DFT results

Q: What does transition-state theory with Eckart tunneling on r2SCAN-D4//ωB97X-D3(BJ) give for the homogeneous gas-phase protolytic reaction between TiBr$_3$Cl and HCl producing TiBr$_2$Cl$_2$ and HBr (remark: the same calculation in ωB97M-V missed its lab check on rates)?
A: The log10 of the rate constant in cm³ molecule⁻¹ s⁻¹ (100 °C, high-pressure limit) is -18.7, the log10 of the rate constant in cm³ molecule⁻¹ s⁻¹ (200 °C, high-pressure limit) is -17.4, the log10 of the rate constant in cm³ molecule⁻¹ s⁻¹ (300 °C, high-pressure limit) is -16.4 and the log10 of the rate constant in cm³ molecule⁻¹ s⁻¹ (400 °C, high-pressure limit) is -15.8.

Q: What does HISS give for a vacant Ga site near the interface of Al$_2$O$_3$ on a GaAs(001) substrate with Ga termination (0.1 Å into the GaAs from interface 1, the upper cation-terminated (001) face of GaAs against Al2O3, at a site bonded to 2 As + 3 O) (remark: one site in one model; includes a wider rearrangement of the stack; the defect moves or rebonds away from this site; not converged with the cell's size; the same calculation in HSE06 missed its lab check)?
A: The effective correlation energy U (charge 0) is -0.09 eV.

Task: estimate the r2SCAN result for substitutional tin on the zinc site in zinc blende ZnS.
Answer: Bader charge of the Sn atom (defect charge +2) 1.66 e, Bader charge of the Sn atom (defect charge +1) 1.29 e and Bader charge of the Sn atom (defect charge 0) 1.05 e

Task: estimate the r2SCAN result for scandium diffusion by exchange with a vacancy in AlRu (No. 221) (on Al's site, paired with a vacancy of Al) (remark: a structure wasn't relaxed in its final electronic state; in the lowest pair an atom of Ru has filled the Al vacancy and left its own site empty).
Answer: Bader charge of Sc (in the lowest state) 1.50 e, magnetic moment of Sc (in the lowest state) 0.01 μB, relaxation volume (in the lowest state) 5.0 Å³, shortest Sc-Ru distance (in the lowest state) 2.62 Å and shortest Sc-Al distance (in the lowest state) 2.96 Å

Q: What does TASK on r2SCAN geometries give for InSb:Zn (F-43m, N_Zn = 2.3×10²⁰ cm⁻³, 1.56% of In sites) (periodic array of neutral dopants, at the undoped r2SCAN+rVV10 lattice, no spin-orbit coupling) (remark: not checked against measurements)?
A: The number of free holes per dopant is 1.

Q: What does r2SCAN ΔSCF on r2SCAN+rVV10 geometries give for a C atom (bonded to 3 H and C; one of 6 alike) of intact adsorbed SiH2(NHtBu)2 on dried amorphous SiO2, with strained, exposed Si and 1.4 free OH per nm² (coverage 0.69 per nm²) (remark: its lab check passed, but had no case like this; one small patch, and a learned potential made the glass; the surface is metastable, as it has a lower form)?
A: The core-level C 1s binding energy (from the vacuum level of the adsorbate-free surface, calibrated to one measured line) is 290.83 eV.

Task: estimate the r2SCAN result for an O atom (bonded to 2 Ga and 1 Zn; 3.37 Å from the defect) at interstitial H (charge +1; as a hydroxyl; nearest metals Ga at 2.4 Å, Ga at 2.4 Å, Ga at 2.8 Å, Zn at 2.9 Å and Ga at 3.0 Å) in amorphous ternary oxide containing gallium and zinc in a mole ratio of 5 to 1 (remark: not checked against measurements; a learned potential made the glass; without the cell's charged background, about 0.2 eV higher per unit of positive charge; with the core hole its sign may differ).
Answer: initial-state O 1s binding-energy shift (relative to its element's mean in the defect-free film) -0.01 eV and initial-state O 1s binding-energy shift (relative to the same atom without the defect) 0.03 eV

Task: estimate the HISS result for a regular Si atom (as a self-trapping site) near the interface of SiO2 on Si3N4 (5.4 Å into the amorphous Si3N4 from interface 1, at a site bonded to 4 N) (remark: one site in one model; the carrier is trapped on other atoms nearby; the same calculation in HSE06 missed its lab check).
Answer: transition level above valence band of amorphous Si3N4 (0/-1) 3.87 eV